{"compound": "B1 PbS", "system": "interstitial As atom", "method": "r²SCAN+rVV10", "Bader charge of the As atom (defect charge +1) [e]": 0.29, "Bader charge of the As atom (defect charge -1) [e]": -0.30}